Calculations on Li$_{3}$VO$_{4}$ (space group I4/mmm) with PBEsol yield a bulk modulus of 113 GPa.
With r2SCAN, we obtain for Sc$_{6}$C (space group P$\bar{3}$1m) a bulk modulus of 59 GPa.
With MACE-MPA-0 (machine-learned potential), we obtain for Ag$_{6}$PNbS$_{8}$ (space group P$\bar{4}$m2) a bulk modulus of 21 GPa.
Calculations on TiMnFe$_{2}$Ir$_{2}$Al$_{2}$ (space group I$\bar{4}$) with PET-OMat-S (machine-learned potential) yield a bulk modulus of 178 GPa.
Calculations on Ga$_{2}$Al$_{2}$As$_{3}$Sb (space group R3m) with r2SCAN yield a bulk modulus of 67 GPa.
With MACE-MPA-0 (machine-learned potential), we obtain for Pb$_{3}$HfTi$_{2}$O$_{9}$ (space group Pm) a bulk modulus of 59 GPa.
With r2SCAN, we obtain for Sn$_{2}$PbCdSe$_{4}$ (space group Cmmm) a bulk modulus of 56 GPa.
With MACE-MPA-0 (machine-learned potential), we obtain for CdZrO3 (space group Pnma) (on the lattice of CaZrO3) a bulk modulus of 151 GPa.